First-principles data

According to transition-state theory on rev-vdW-DF2//r2SCAN+rVV10, the reaction Co(CO)3(NO) → Co(CO)2(NO)* + CO at a full inhibitor layer of (dimethylamino)trimethylsilane (bound by SiMe3(NMe2) + H* → SiC3H9* + C2H7N; 0.7 per nm²) on methylated amorphous SiO₂ as a model for SiOCH, with 2.8 Si–CH₃ nm⁻² and 1.4 OH nm⁻² (1.45 nm² cell, gas at 10 Pa) (remark: not checked against measurements; from a constrained structure, not a true saddle; one patch of a glass that a learned potential made; the slab may have a lower form; with estimated vibrations) has an Arrhenius activation energy at 250 °C, relative to the adsorbed state of 1.44 eV, a decadic logarithm of the rate coefficient in s⁻¹ for reaction out of the adsorbed state at 250 °C of -0.6, a log10(k_rev/s⁻¹) at 250 °C of 11.8 and a base-10 logarithm of the reactive sticking coefficient, 250 °C of -14.5.
At the transition-state theory on rev-vdW-DF2//r2SCAN+rVV10 level, the reaction O-H* + InMe3 → O-InMe2* + CH4 (InMe3 = trimethylindium) at a full inhibitor layer of aniline (bound by aniline + OH* → C6H6N* + H2O; 4.2 per nm²) on a-HfO₂ slab with 6.7 surface OH per nm² (1.19 nm² cell, gas at 10 Pa) (remark: not checked against measurements; one patch of a glass that a learned potential made; with estimated vibrations) shows an Arrhenius activation energy at 250 °C, relative to the adsorbed state of 1.42 eV, a decadic logarithm of the rate coefficient in s⁻¹ for reaction out of the adsorbed state at 250 °C of -4.5, a log10(k_rev/s⁻¹) at 250 °C of -5.7 and a base-10 logarithm of the reactive sticking coefficient, 250 °C of -16.7.